Cu3BiS3 (P212121) by PBE (remark: doubtful) => CBM effective mass 0.65 m_e
cubic sodium tantalate (No. 221), +2% biaxial strain in the (001) plane by LDA (remark: doubtful) => lowest zone-center optical phonon frequency (negative if imaginary) -142.6 cm^-1